DFT results

We ran r2SCAN+DMFT at 600 K on orthorhombic perovskite CaVO3 (double counting: following, bands: r2scan, kelvin: 600) (remark: with mostly assumed scattering) and found that its κe(600 K) from paramagnetic DMFT is 13.9 W m⁻¹ K⁻¹. When TbTa4Fe10Al5 [I4/mmm] (double counting: fixed, bands: r2scan, kelvin: 600) is calculated with r2SCAN+DMFT at 600 K with a fixed double counting (remark: with mostly assumed scattering), the κe(600 K) from paramagnetic DMFT is 6.1 W m⁻¹ K⁻¹. When Co7ZnB4 [Amm2] is calculated with r2SCAN+DMFT at 600 K with a fixed double counting (remark: with mostly assumed scattering), the κe(600 K) from paramagnetic DMFT is 19.4 W m⁻¹ K⁻¹. When Zr2Co6B [Fm-3m] is calculated with r2SCAN+DMFT at 600 K with a fixed double counting (remark: with mostly assumed scattering), the κe(600 K) from paramagnetic DMFT is 28.1 W m⁻¹ K⁻¹. When Mn3Al2Si4 [Cmcm] (double counting: fixed, bands: r2scan, kelvin: 600) is calculated with r2SCAN+DMFT at 600 K with a fixed double counting (remark: with mostly assumed scattering), the κe(600 K) from paramagnetic DMFT is 6.7 W m⁻¹ K⁻¹. We ran r2SCAN+DMFT at 600 K with a fixed double counting on VMn5Al2Si10 [P2] (double counting: fixed, bands: r2scan, kelvin: 600) (remark: with mostly assumed scattering) and found that its κe(600 K) from paramagnetic DMFT is 3.1 W m⁻¹ K⁻¹. When NiPtO2 [R-3m] (double counting: following, bands: r2scan, kelvin: 600) is calculated with r2SCAN+DMFT at 600 K (remark: with mostly assumed scattering), the κe(600 K) from paramagnetic DMFT is 67.7 W m⁻¹ K⁻¹. We ran r2SCAN+DMFT at 600 K on TiRu2O6 [P21212] (double counting: following, bands: r2scan, kelvin: 600) (remark: with mostly assumed scattering) and found that its κe(600 K) from paramagnetic DMFT is 5.3 W m⁻¹ K⁻¹. We ran r2SCAN+DMFT at 600 K with a fixed double counting on Ti4V4Fe14NiBeSi8 [F-43m] (double counting: fixed, bands: r2scan, kelvin: 600) (remark: with mostly assumed scattering) and found that its κe(600 K) from paramagnetic DMFT is 5.0 W m⁻¹ K⁻¹. We ran r2SCAN+DMFT at 600 K with a fixed double counting on Co6NiCuB4 [Pm] (double counting: fixed, bands: r2scan, kelvin: 600) (remark: with mostly assumed scattering) and found that its κe(600 K) from paramagnetic DMFT is 19.8 W m⁻¹ K⁻¹. We ran r2SCAN+DMFT at 600 K with a fixed double counting on FeCoGe4 [Cmmm] (remark: with mostly assumed scattering) and found that its κe(600 K) from paramagnetic DMFT is 8.2 W m⁻¹ K⁻¹. We ran r2SCAN+DMFT at 600 K with a fixed double counting on Sc2Co [I4/mcm] (double counting: fixed, bands: r2scan, kelvin: 600) (remark: with mostly assumed scattering) and found that its κe(600 K) from paramagnetic DMFT is 24.7 W m⁻¹ K⁻¹. We ran r2SCAN+DMFT at 600 K with a fixed double counting on TiMn20Si7 [R-3] (double counting: fixed, bands: r2scan, kelvin: 600) (remark: with mostly assumed scattering) and found that its κe(600 K) from paramagnetic DMFT is 14.3 W m⁻¹ K⁻¹.